compound  symmetry  theory  result
Sc2Hf2N3  #12  r2SCAN  reflectance (λ = 450 nm) 47 %; reflectance (λ = 550 nm) 48 %; reflectance (λ = 633 nm) 49 %; reflectance (λ = 650 nm) 49 %
Li2PaSe3  #71  HSE06  calculated direct band gap 2.10 eV
La2MgRh4Ge3  P-4m2  r2SCAN  unscreened plasma frequency 3.57 eV; vF,rms 3.66 ×10⁵ m/s; ρ0 × λ 15.9 ×10⁻¹⁶ Ω m²; smallest principal plasma frequency 3.02 eV; maximum plasma frequency 3.82 eV; ρλ product along the best axis 13.9 ×10⁻¹⁶ Ω m²
YPtAl5  #123  r2SCAN  L* value 78; color coordinate a* -4; CIE 1976 b* coordinate 2; colour coordinate C* (CIELAB) 4
K2HfSe3  #12  r2SCAN with spin–orbit coupling  VB split-off energy 0.44 eV; SOC-induced valence-band spin splitting 0.00 meV; VB spin-splitting coefficient α 0.00 eV Å; SOC-induced conduction-band spin splitting 0.00 meV; conduction band spin splitting parameter αc 0.00 eV Å
Y3MgC4  Immm  r2SCAN  L* value 70; color coordinate a* 1; CIE 1976 b* coordinate 11; colour coordinate C* (CIELAB) 11
Y2FeRu5B2  #127  r2SCAN  mean Y Bader volume 12.6 Å^3; mean Fe Bader volume 12.1 Å^3; mean Ru Bader volume 17.0 Å^3; mean B Bader volume 8.2 Å^3
Ba2YWO6  #166  HSE06  max abs(m) in W atomic spheres 0.41 μ_B
La3CuGe2  #62  r2SCAN  net magnetic moment μ 0.3 μB/atom
Sr2Sn3O8  #12  r2SCAN  energy separation ΔE to the next valence band 0.06 eV
Tl2UZr2Se6  #12  r2SCAN+rVV10  occupation n_6s per Tl atom 1.9; centre of gravity of the occupied Tl 6s states with respect to the Fermi energy -5.96 eV; occupation n_6p per Tl atom 0.9; occupation n_6d per U atom 2.3; occupation n_5f per U atom 3.0; centre of gravity of the occupied U 5f states with respect to the Fermi energy -1.02 eV
Hf2Rh5Au  #55  r2SCAN  Fermi-level DOS including spin-orbit effects 0.69 per eV per atom
LaYRu  #189  r2SCAN  average partial charge on lanthanum by Bader partitioning 1.07 e; average partial charge on yttrium by Bader partitioning 1.27 e; average partial charge on ruthenium by Bader partitioning -2.34 e
SbP3Se9  Cc  r2SCAN+rVV10  electron DOS mass mde 1.8 mₑ; Nc at 300 K 6.1e+19 cm⁻³; energy separation to the next conduction band 0.00 eV; hole eff. mass 2.3 mₑ; density-of-states mass md* for holes 5.7 mₑ; effective DOS Nv (T = 300 K) 3.4e+20 cm⁻³
Y3RuGa  Fmmm  r2SCAN  average partial charge on yttrium by Bader partitioning 1.37 e; average partial charge on ruthenium by Bader partitioning -2.40 e; average partial charge on gallium by Bader partitioning -1.70 e
Ba3Cu2P4  #12  r2SCAN  N(EF) 0.38 per eV per atom